DFT results

| Crystal | Case | Functional | Mean bond length from Mo to the ligand's phosphoryl O [Å] | Mean bond length from Mo to oxo [Å] | Mean bond length from Mo to hydroxide [Å] | Mean bond length from Mo to water [Å] | Number of hydrogen bonds donated to the outer waters | Number of hydrogen bonds accepted from the outer waters |
|---|---|---|---|---|---|---|---|---|
| [MoO(H$_{2}$PO$_{4}$)(OH)$_{2}$(H$_{2}$O)$_{2}$]⁰(aq) | octahedral, doublet, ligand bound by 1 phosphoryl O, protonated at phosphoryl O ×2; ligand, in any protonation state: phosphate | B3LYP-D4/C-PCM with 12 explicit outer waters | 2.056 | 1.680 | 1.966 | 2.275 | 6 | 6 |